Simulation summary

Calculations on triclinic SiO2 (#1) (uniaxially strained by +1% along [100]) with GLLB-SC (remark: doubtful) yield a hole conductivity effective mass (directional harmonic mean) of 5.541 m0.

Calculations on PbCd2ZnSe4 (Cm) with DFT (PBEsol) (remark: doubtful: the gap is so narrow that the bands may be inverted) yield a hole conductivity effective mass (directional harmonic mean) of 0.426 m0.

Calculations on monoclinic C6H4BCl3N2Se (#12) (at a pressure of 6 GPa) with r2SCAN+rVV10 yield a hole conductivity effective mass (directional harmonic mean) of 1.346 m0.

With r2SCAN meta-GGA, we obtain for rhombohedral Zn2HgBeS4 (#160) a hole conductivity effective mass (directional harmonic mean) of 0.538 m0.

Calculations on cubic PbZn3Te4 (#215) with r2SCAN meta-GGA (remark: doubtful: the gap is so narrow that the bands may be inverted) yield a hole conductivity effective mass (directional harmonic mean) of 0.515 m0.

Calculations on monoclinic CdAg2GeS3Se (#8) with DFT (PBEsol) (remark: doubtful: the gap is so narrow that the bands may be inverted) yield a hole conductivity effective mass (directional harmonic mean) of 0.162 m0.

Calculations on trigonal Sr2CN2F2 (#164) with HSE06 hybrid DFT (remark: doubtful) yield a hole conductivity effective mass (directional harmonic mean) of 5.956 m0.

With r2SCAN meta-GGA, we obtain for trigonal PbCd2Se2Te (#156) a hole conductivity effective mass (directional harmonic mean) of 0.459 m0 and a median of the energy distribution of optical transitions of 4.125 eV.

With r2SCAN meta-GGA, we obtain for cubic Zn3MgSe4 (#215) (constrained to the MgZn3Po4 lattice) a hole conductivity effective mass (directional harmonic mean) of 0.264 m0, a stiffness matrix element C11 of 29.13 GPa, a stiffness matrix element C12 of -3.07 GPa and a stiffness matrix element C44 of -19.23 GPa.

With GLLB-SC, we obtain for GeClI (Pnma) (on the lattice of SnClI) (remark: doubtful) a hole conductivity effective mass (directional harmonic mean) of 0.994 m0.

Calculations on triclinic C7H5NO5 (#2) with r2SCAN+D3(BJ)-ATM yield a hole conductivity effective mass (directional harmonic mean) of 3.181 m0.

With EV93, we obtain for monoclinic C5FeS5 (#15) a hole conductivity effective mass (directional harmonic mean) of 2.349 m0.